First-principles data

| compound | space group | case | method | remark | work function [eV] |
|---|---|---|---|---|---|
| Rh2Au3Zn4 | P-3m1 | (10-10) surface, 3.7 Å film | vdW-DF3-opt1 | doubtful | 4.86 |
| (100) BaCa2Au2 surface | I4/mmm | 4.8 Å thick film | hybrid DFT (HSE06) | - | 2.32 |
| Zr2ZnIn | - | film with its surfaces parallel to the (100) planes, ~11 Å thick ({110} of the parent tetragonal lattice) | optPBE-vdW | - | 4.01 |
| (100) TaNb6 surface | I4/mmm | 8.2 Å thick film | HISS | - | 3.50 |
| AgCu4Al2 | - | film with its surfaces parallel to the (100) planes, ~8 Å thick, indexed on the ordered crystal's axes | hybrid DFT (HSE06) | - | 4.02 |
| (110) HfTi2AlN surface | Cmcm | 8.9 Å thick film | SG4 | - | 3.34 |
| Ni5SiSe2 | - | point defect V_Se^× in a sheet, 32-atom supercell | DFT (r2SCAN) | doubtful | 4.95 |
| iron | - | film with its surfaces parallel to the (0001) planes, approximately 8 Å thick, with Ni on the outermost Fe sites | hybrid DFT (HSE06) | doubtful | 4.35 |
| (11-20) GdPtP surface | P-6m2 | 4.1 Å thick film | PBEsol+SOC | - | 3.93 |
| Nb2MoNi | P4/mmm | (110) surface, 9.1 Å film | MS-PBEl | - | 4.37 |
| (001) FePt2Ni6 surface | C2/m | 14.4 Å thick film | DFT-PBEsol | - | 5.06 |
| (11-20) Ba2NiGe surface | R3m | 4.3 Å thick film | hybrid DFT (HSE06) | - | 2.49 |
| (110) Sc5Co4Ga surface | P4/mmm | 4.4 Å thick film | DFT-PBEsol | - | 3.55 |
| (100) Sc3NiC4 surface | Immm | 8.5 Å thick film | DFT-PBEsol | - | 3.88 |
| PdIrTe3 | Cmc21 | (110) surface, 8.0 Å film | DFT (LDA) | - | 5.08 |
| (110) TiRuRhZn surface | F-43m | 8.5 Å thick film | r²SCAN+SOC | - | 4.52 |
| (0001) Ba3IrC3N3 surface | P63/m | 8.6 Å thick film | DFT (r2SCAN) | - | 1.81 |
| InGeTe3 | P21/m | (100) surface, 11.1 Å film | hybrid DFT (HSE06) | - | 4.73 |
| (10-10) Sc4RhPd2Ag surface | R-3m | 4.0 Å thick film | hybrid DFT (HSE06) | - | 3.16 |
| (100) Mn3Ga2Al surface | Cmmm | 7.6 Å thick film | DFT (r2SCAN) | - | 4.49 |
| (110) ScHfAu4 surface | P4/mmm | 9.9 Å thick film | DFT (r2SCAN) | - | 4.51 |
| (010) Ba6IrO2 surface | C2/m | 6.5 Å thick film | DFT (r2SCAN) | - | 2.05 |
| (110) V2FeNiSn2 surface | I-42d | 6.1 Å thick film | DFT-PBEsol | doubtful | 4.59 |
| (010) PdCo3SiGe3 surface | Cm | 7.1 Å thick film | DFT (r2SCAN) | - | 4.79 |
| NbWS3Se | Pm | isolated sheet, 1-layer | rVV10 | doubtful | 5.69 |
| (010) La2NiAgZn surface | P21/m | 9.0 Å thick film | hybrid DFT (HSE06) | - | 3.12 |
| PtBiSb | P213 | (001) surface, 13.2 Å film | GAM | - | 4.19 |
| (110) IrRhNi2Al4 surface | P4/mmm | 4.1 Å thick film | hybrid DFT (HSE06) | - | 4.89 |
| (11-20) Ir3Zn surface | P-6m2 | 6.8 Å thick film | DFT (LDA) | - | 4.69 |
| (001) NbNi2 surface | I4/mmm | 15.6 Å thick film | DFT (LDA) | - | 5.37 |
| Sc3RhGaAl2Sn2 | - | film with its surfaces parallel to the (010) planes, t_film ≈ 12 Å, surface ∥ parent {10-10}_hex | DFT (LDA) | - | 3.61 |
| (100) Ir3CuZn4 surface | I4/mmm | 4.2 Å thick film | DFT-PBEsol | - | 4.69 |